* hexagonal TaN (P-62m), interstitial Fe (Fe_i) diffusion: PBEsol on r2SCAN geometries (remark: not checked against measurements; a lower path may be missing) activation energy for migration in the [001] direction 1.51 eV, upper bound on the migration barrier for three-dimensional diffusion 2.39 eV
* tetragonal IrO2 (P4_2/mnm), vacancy-mediated Fe diffusion, on Ir's site, paired with a vacancy of Ir: r2SCAN meta-GGA (remark: not checked against measurements; a saddle isn't fully relaxed; a lower path may be missing; activation energies built on it missed their lab check) migration energy for three-dimensional diffusion 4.91 eV, maximum saddle-point energy of the dopant-moving jumps, with the lowest dopant–vacancy pair as zero 2.45 eV
* the Ti adatom on Si/Ti-terminated C54 TiSi2(100), ideal cut, with a the shortest axis and c the longest: DFT (PBEsol) (remark: the same calculation in r2SCAN missed its lab check on pure metals' adatoms; a lower path may exist; may depend on the cell's size; uses lower magnetic states in which it wasn't relaxed; this ideal face wouldn't be stable in equilibrium; the path runs obliquely to this direction) migration barrier across [0-11] 2.03 eV, diffusion activation energy normal to [0-11], including the defect formation energy, for the stoichiometric crystal at 300 °C 2.19 eV, ΔE_mig (⊥ [0-11], relative to lowest metastable state on path) 1.00 eV
* cubic HfC (Fm-3m), vacancy-mediated Sn diffusion, on Hf's site, paired with a vacancy of Hf: optB86b-vdW on r2SCAN geometries (remark: not checked against measurements; a lower resting form isn't counted; a lower path may be missing; activation energies built on it missed their lab check) migration energy for three-dimensional diffusion 5.39 eV, maximum saddle-point energy of the dopant-moving jumps, with the lowest dopant–vacancy pair as zero 1.92 eV
* cubic RhAl (Pm-3m), vacancy-mediated Nb diffusion, on Al's site, paired with a vacancy of Al: PBEsol on r2SCAN geometries (remark: not checked against measurements; activation energies built on it missed their lab check) migration energy for three-dimensional diffusion 3.00 eV, maximum saddle-point energy of the dopant-moving jumps, with the lowest dopant–vacancy pair as zero 3.00 eV
* cubic AuAl2 (Fm-3m), vacancy-mediated Cr diffusion, on Al's site, paired with a vacancy of Al: RPBE on r2SCAN geometries (remark: not checked against measurements; activation energies built on it missed their lab check) migration energy for three-dimensional diffusion 0.94 eV, maximum saddle-point energy of the dopant-moving jumps, with the lowest dopant–vacancy pair as zero 1.01 eV
* hexagonal ZrB2 (P6/mmm), vacancy-mediated Pd diffusion, on Zr's site, paired with a vacancy of Zr: optB86b-vdW on r2SCAN geometries (remark: not checked against measurements; activation energies built on it missed their lab check) in-plane migration barrier, (001) plane 4.42 eV, upper bound on the migration barrier for three-dimensional diffusion 7.90 eV, maximum saddle-point energy of the dopant-moving jumps, with the lowest dopant–vacancy pair as zero 1.20 eV
* diffusion of the interstitial F in bulk L12 Al3Sc: RPBE (remark: not checked against measurements) migration energy 0.50 eV
* Au (Fm-3m), Ir migration by the vacancy mechanism, on Au's site, paired with a vacancy of Au: RPBE on r2SCAN geometries (remark: not checked against measurements) migration energy for three-dimensional diffusion 1.45 eV, maximum saddle-point energy of the dopant-moving jumps, with the lowest dopant–vacancy pair as zero 1.45 eV, solute–vacancy binding energy (positive = attractive) 0.03 eV
* cubic NiSi2 (Fm-3m), vacancy-mediated Ir diffusion, on Ni's site, paired with a vacancy of Ni: r2SCAN meta-GGA (remark: not checked against measurements; an upper bound; activation energies built on it missed their lab check) migration energy for three-dimensional diffusion 4.81 eV, maximum saddle-point energy of the dopant-moving jumps, with the lowest dopant–vacancy pair as zero 2.94 eV
* MoN (Pnma), Rh migration by the vacancy mechanism, on Mo's site, paired with a vacancy of Mo, axes b < c < a: RPBE on r2SCAN geometries (remark: not checked against measurements; the perfect host can distort, which makes this less sure; activation energies built on it missed their lab check) activation energy for migration in the [010] direction 2.63 eV, upper bound on the migration barrier within the (100) plane 2.93 eV, upper bound on the migration barrier for three-dimensional diffusion 2.93 eV, maximum saddle-point energy of the dopant-moving jumps, with the lowest dopant–vacancy pair as zero 1.49 eV
* hcp Co (P6_3/mmc), vacancy-assisted diffusion of substitutional Pd on Co sites, path: the lowest for long-range travel: DFT (PBEsol) migration barrier 1.05 eV
* orthorhombic RhSi (Pnma), vacancy-mediated Ca diffusion, on Si's site, paired with a vacancy of Si, axes b < a < c: RPBE on r2SCAN geometries (remark: not checked against measurements; an upper bound; activation energies built on it missed their lab check) activation energy for migration in the [010] direction 1.84 eV, upper bound on the migration barrier for three-dimensional diffusion 2.42 eV, maximum saddle-point energy of the dopant-moving jumps, with the lowest dopant–vacancy pair as zero 0.46 eV
* diffusion of the pair of substitutional S and a vacancy on Si sites along the coincidence interface of tetragonal MoSi2(110) with N-terminated WC-type TaN(0001), matched at 4:9 surface cells, rotated by 0.1°, TaN strained by 2.8% and 2.5%: r2SCAN meta-GGA (remark: this method missed its lab check; an idealized interface) energy barrier to migration along [-111] 2.37 eV, Em (in-plane, ⊥ [-111]) 2.37 eV, lowest-direction migration energy relative to bulk 1.22 eV, migration barrier in the easiest direction minus the bulk's, plus the segregation energy -0.16 eV
* cubic BAs (F-43m), interstitial Hf (Hf_i) diffusion, path: the lowest for long-range travel, charge 0: DD-r2SCAN (remark: not checked against measurements) migration barrier 2.30 eV, volume of migration, defined as +∂Em/∂p 7.2 Å³, minimum ∂Em/∂ε_biax over orientations, (001) plane, tensile strain positive -161 meV/%, strain derivative of the migration barrier for biaxial strain in the (001) plane (tensile positive), maximum over orientations 19 meV/%, smallest signed change in migration barrier per unit tensile strain over all orientations, uniaxial stress along [110] -180 meV/%, highest change in migration barrier per unit tensile strain over all orientations, uniaxial stress along [110] 49 meV/%
* tetragonal Nb4N3 (I4/mmm), interstitial Cd (Cd_i) diffusion: optB86b-vdW on r2SCAN geometries (remark: not checked against measurements) in-plane migration barrier, (001) plane 3.20 eV, upper bound on the migration barrier for three-dimensional diffusion 4.17 eV, transition-state solution energy of Cd, highest saddle, vs. elemental bulk Cd 9.90 eV
* cubic NiAl (Pm-3m), vacancy-mediated Bi diffusion, on Al's site, paired with a vacancy of Al: RPBE on r2SCAN geometries (remark: not checked against measurements; an upper bound; activation energies built on it missed their lab check) migration energy for three-dimensional diffusion 2.19 eV, maximum saddle-point energy of the dopant-moving jumps, with the lowest dopant–vacancy pair as zero 0.99 eV
* cubic Sc2O3, interstitial In (In_i) diffusion, path: the lowest for long-range travel, charge +3: DFT (PBEsol) (remark: not checked against measurements) migration barrier 1.31 eV
* diffusion of the pair of substitutional Cl and a vacancy on Co sites along the Σ11 (113)[1-10] symmetric tilt grain boundary in fluorite CoSi2: r2SCAN meta-GGA (remark: not checked against measurements; a path might leave an antisite behind; a lower path may exist) energy barrier to migration along [1-10] 3.71 eV, energy barrier to migration along [33-2] 4.22 eV, lowest-direction migration energy relative to bulk 0.99 eV, migration barrier in the easiest direction minus the bulk's, plus the segregation energy -1.59 eV
* hexagonal TaSi2 (P6_222), interstitial Nb (Nb_i) diffusion: optB86b-vdW on r2SCAN geometries (remark: not checked against measurements) activation energy for migration in the [001] direction 0.94 eV, migration energy for three-dimensional diffusion 1.04 eV, transition-state solution energy of Nb, highest saddle, vs. elemental bulk Nb 6.13 eV
* zinc-blende AlAs (F-43m), Si migration by the interstitial mechanism, path: the lowest for long-range travel, charge +2: HSE06 hybrid DFT (remark: not checked against measurements) migration barrier 1.39 eV, volume of migration, defined as +∂Em/∂p 7.6 Å³, rate of change of the diffusion barrier with equibiaxial tensile strain in the (001) plane -37 meV/%, smallest signed change in migration barrier per unit tensile strain over all orientations, uniaxial stress along [110] -29 meV/%, highest change in migration barrier per unit tensile strain over all orientations, uniaxial stress along [110] -8 meV/%
* diffusion of the interstitial O in bulk tetragonal MoSi2: RPBE+D4 (remark: the same calculation in r2SCAN missed its lab check) migration energy 0.82 eV
* hexagonal Ti (P6_3/mmc), interstitial Cr (Cr_i) diffusion: r2SCAN meta-GGA (remark: not checked against measurements; a lower path may be missing; activation energies built on it missed their lab check) activation energy for migration in the [001] direction 0.07 eV
* diffusion of the O self-interstitial along the (01-12) twin boundary in corundum Al2O3, charge -2: HSE06 hybrid DFT (remark: the same calculation in r2SCAN missed its lab check; no finite-size charge correction) energy barrier to migration along [2-1-10] 1.06 eV, energy barrier to migration along [01-1-1] 0.47 eV, lowest-direction migration energy relative to bulk -0.04 eV
* tetragonal Ta4N5 (I4/m), interstitial Fe (Fe_i) diffusion: optB86b-vdW on r2SCAN geometries (remark: not checked against measurements; a lower path may be missing) migration energy for three-dimensional diffusion 4.57 eV, transition-state solution energy of Fe, highest saddle, vs. elemental bulk Fe 6.51 eV
* ZrSi2 (Cmcm), Mn migration by the vacancy mechanism, on Zr's site, paired with a vacancy of Zr, axes c < a < b: PBEsol on r2SCAN geometries (remark: not checked against measurements; activation energies built on it missed their lab check) activation energy for migration in the [100] direction 3.99 eV, upper bound on the migration barrier within the (010) plane 4.24 eV, upper bound on the migration barrier for three-dimensional diffusion 5.47 eV, maximum saddle-point energy of the dopant-moving jumps, with the lowest dopant–vacancy pair as zero 2.48 eV
* hexagonal TaB2 (P6/mmm), vacancy-mediated Sb diffusion, on Ta's site, paired with a vacancy of Ta: optB86b-vdW on r2SCAN geometries (remark: not checked against measurements; activation energies built on it missed their lab check) in-plane migration barrier, (001) plane 5.46 eV, upper bound on the migration barrier for three-dimensional diffusion 7.55 eV, maximum saddle-point energy of the dopant-moving jumps, with the lowest dopant–vacancy pair as zero 1.87 eV
* hexagonal VN (P-6m2), vacancy-mediated Bi diffusion, on N's site, paired with a vacancy of N: r2SCAN meta-GGA (remark: not checked against measurements; a structure wasn't relaxed in its final electronic state; an upper bound; activation energies built on it missed their lab check) migration energy for three-dimensional diffusion 4.32 eV, maximum saddle-point energy of the dopant-moving jumps, with the lowest dopant–vacancy pair as zero 1.33 eV
* HfB2 (P6/mmm), Nb migration by the vacancy mechanism, on Hf's site, paired with a vacancy of Hf: optB86b-vdW on r2SCAN geometries (remark: not checked against measurements; activation energies built on it missed their lab check) in-plane migration barrier, (001) plane 6.96 eV, upper bound on the migration barrier for three-dimensional diffusion 8.93 eV, maximum saddle-point energy of the dopant-moving jumps, with the lowest dopant–vacancy pair as zero 6.96 eV
* orthorhombic IrSi (Pnma), interstitial Cr (Cr_i) diffusion, axes b < a < c: PBEsol on r2SCAN geometries (remark: not checked against measurements) activation energy for migration in the [010] direction 1.95 eV, in-plane migration barrier, (100) plane 1.98 eV, migration energy for three-dimensional diffusion 2.15 eV, transition-state solution energy of Cr, highest saddle, vs. elemental bulk Cr 4.02 eV
* OsAl (Pm-3m), Ca migration by the vacancy mechanism, on Os's site, paired with a vacancy of Os: r2SCAN meta-GGA (remark: not checked against measurements; an upper bound; activation energies built on it missed their lab check) migration energy for three-dimensional diffusion 2.93 eV, maximum saddle-point energy of the dopant-moving jumps, with the lowest dopant–vacancy pair as zero 0.74 eV
* tetragonal Mo2N (I4_1/amd), interstitial Ge (Ge_i) diffusion: r2SCAN meta-GGA (remark: not checked against measurements; the host's order may not be its lowest; the perfect host can distort, which makes this less sure; the ideal crystal is unstable in this method; a lower, disordered structure isn't counted) in-plane migration barrier, (001) plane 1.92 eV, migration energy for three-dimensional diffusion 2.71 eV, transition-state solution energy of Ge, highest saddle, vs. elemental bulk Ge 5.94 eV